Calculated properties

compound; system; theory; remark; result
Gd-substituted wurtzite Al0.83Sc0.17N (12.5% cation-site substitution); zero stress, single Al34Sc8Gd6N48 SQS, homogeneous polarization switching via the nonpolar h-BN-like phase; r2SCAN+rVV10; 4f levels left out; "V_TS per cation 22.65 Å^3; transition-state c/a ratio 1.273; calculated electronic band gap (at the transition state) 1.93 eV"
Si-substituted GaN in the rocksalt structure (cation-site occupancy: 6.25% Si, 2.08% compensating vacancies); 0 GPa, Ga44Si3N48 quasirandom supercell, single configuration; r2SCAN+rVV10; -; cell volume normalized per cation site 18.41 Å^3
antipolar orthorhombic (Pbca) HfO2 with Si on 6.25% of the cation sites; stress-free, one quasi-random Hf30Si2O64 cell; r2SCAN+rVV10; -; cell volume normalized per cation site 32.48 Å^3
tetragonal P42/nmc phase of ZrO2 with Y (6.25% of cation sites) and Ce (3.12% of cation sites), charge-balanced by vacancies on 1.56% of the O sublattice; 0 GPa, Zr29Y2CeO63 quasirandom supercell, single configuration; r2SCAN+rVV10; -; cell volume normalized per cation site 33.91 Å^3